At the BEEF-vdW level, O substituting for C (site 3 of 5) in HfZr3MoC5 (space group R3m) (1 in 15) shows a density of electronic states g(E) within roughly 0.4 eV on either side of the Fermi level of 0.264 states/eV per atom.
At the BEEF-vdW level, neutral tin on the titanium site in HSnTi3 (space group Pm-3m) (35-atom supercell) shows a density of electronic states g(E) within roughly 0.4 eV on either side of the Fermi level of 0.920 states/eV per atom.
At the r2SCAN level, CoFe3Ni3Pt (space group Pmm2) shows a density of electronic states g(E) within roughly 0.4 eV on either side of the Fermi level of 0.684 states/eV per atom, a degree of spin polarisation around E_F of -62.01 % and a maximum local spin moment of 3.181 Bohr magnetons.
At the r2SCAN level, a neutral Si vacancy in Hf5C3Si2 (space group C2/m) (30-atom cell) shows a density of electronic states g(E) within roughly 0.4 eV on either side of the Fermi level of 0.307 states/eV per atom.
According to r2SCAN, tantalum at the niobium position in Ir3NbY2 (space group P63/mmc) (substitution level 1/6) has a density of electronic states g(E) within roughly 0.4 eV on either side of the Fermi level of 0.633 states/eV per atom.
According to HSE06, nickel at the aluminum position in AlC3Ti4 (space group P63/mmc) (x_Ni = 16.7%) has a density of electronic states g(E) within roughly 0.4 eV on either side of the Fermi level of 0.245 states/eV per atom.
At the HSE06 level, a neutral germanium-site vacancy (next to 3 Co and 6 Mn) in CoGeMn (space group P31m) (27-atom supercell) shows a density of electronic states g(E) within roughly 0.4 eV on either side of the Fermi level of 0.165 states/eV per atom, a degree of spin polarisation around E_F of 41.04 %, a total spin moment m_s of the cell of 44 Bohr magnetons and a maximum local spin moment of 3.908 Bohr magnetons.
At the SCAN+rVV10 level, a neutral rhodium-site vacancy in CrIr2Rh (space group I-4m2) (32-atom supercell) shows a density of electronic states g(E) within roughly 0.4 eV on either side of the Fermi level of 0.931 states/eV per atom, a degree of spin polarisation around E_F of 12.04 %, a total spin moment m_s of the cell of 16.95 Bohr magnetons and a maximum local spin moment of 2.536 Bohr magnetons.